DFT results

[DFT-HSE06] double perovskite Cs2KScCl6: high-frequency dielectric constant = 2.62, n = 1.62, birefringence = 0.000, sub-bandgap reflectance = 0.056, electronic polarizability = 26.4 Å³ per formula unit